Simulation summary

amorphous In-Ga-Zn-O (In:Ga:Zn = 1:3:2), O atom (bonded to 2 Ga and 1 Zn; 3.08 Å from the defect) at interstitial H (charge +1; as a hydroxyl; nearest metals Ga at 2.3 Å, Zn at 2.7 Å, In at 2.7 Å, Ga at 2.9 Å and In at 2.9 Å) by r²SCAN (remark: such values missed their lab check; a learned potential made the glass) -> C_Q(¹⁷O) 5.27 MHz, asymmetry parameter η of the electric field gradient tensor 0.57
amorphous Ga-Zn mixed oxide with a molar Ga-to-Zn ratio of 2:1, O atom (bonded to 2 Ga and 1 Zn; 3.41 Å from the defect) at an O vacancy (charge +2; the missing O was bonded to 3 Ga; nearest metals Ga at 2.2 Å, Ga at 2.2 Å, Ga at 2.8 Å, Ga at 3.3 Å and Zn at 3.4 Å) by HSE06 on r2SCAN geometries (remark: such values missed their lab check; a learned potential made the glass; includes a lasting rearrangement of the glass) -> C_Q(¹⁷O) 6.06 MHz
amorphous In-Ga mixed oxide with a molar In-to-Ga ratio of 1:2, O atom (bonded to 1 In and 2 Ga at 1.81 to 2.05 Å), defect-free quenched configuration #1 by LAK on r2SCAN geometries (remark: such values missed their lab check; a learned potential made the glass) -> C_Q(¹⁷O) 5.08 MHz
amorphous In-Ga-Zn-O (In:Ga:Zn = 3:1:1), O atom (bonded to 3 In; 3.70 Å from the defect) at an O vacancy (charge 0; the missing O was bonded to 3 In; nearest metals In at 1.7 Å, In at 2.0 Å, In at 2.6 Å, Zn at 3.3 Å and In at 3.6 Å) by LAK on r2SCAN geometries (remark: such values missed their lab check; a learned potential made the glass) -> C_Q(¹⁷O) 4.07 MHz